Simulation summary

Ti2RuSi2 in P4/mbm, No. 127 was studied in PBEsol, where its bulk modulus equals 186 GPa.
RbYSnBr6 in P312, No. 149 was studied in PBEsol, where its bulk modulus equals 11 GPa.
Within HSE06, Cr6AlGaN2 in Fm-3m, No. 225 is found to have a bulk modulus of 262 GPa.
Within PBEsol, Y4ScAl5 in P4/mmm, No. 123 is found to have a bulk modulus of 69 GPa.
NbTi3CN3 in P3m1, No. 156 was studied in PET-OMat-S (machine-learned potential), where its bulk modulus equals 249 GPa.
CuPb2As3 in Cc, No. 9 was studied in PET-MAD-S 1.6 (machine-learned potential), where its bulk modulus equals 52 GPa.
LiInS2 in I41/amd was studied in SevenNet-l3i5 (machine-learned potential), where its bulk modulus equals 48 GPa.
Within PBEsol, ZnSc4P4S in R3m, No. 160 is found to have a bulk modulus of 64 GPa.
Within HSE06, MnGaAl in P42/mmc, No. 131 (remark: doubtful) is found to have a bulk modulus of 60 GPa.
Ag2HgSnSTe3 in Cm, No. 8 was studied in PBEsol, where its bulk modulus equals 46 GPa.
Nb3V3Al2 in I4mm, No. 107 was studied in PET-OMat-S (machine-learned potential), where its bulk modulus equals 149 GPa.
Within PBEsol, Mg3Cu2Zn in Cmmm, No. 65 is found to have a bulk modulus of 70 GPa.
Within PET-OMAD-S (machine-learned potential), MgGa3 in Pm-3m, No. 221 is found to have a bulk modulus of 54 GPa.
Within PBEsol, PbGe3 in Cmcm, No. 63 is found to have a bulk modulus of 51 GPa.
TiNbGe in Pmmn, No. 59 was studied in PET-OMAD-S (machine-learned potential), where its bulk modulus equals 141 GPa.
Si3Ge2Sn in I-4m2 was studied in PBEsol, where its bulk modulus equals 74 GPa.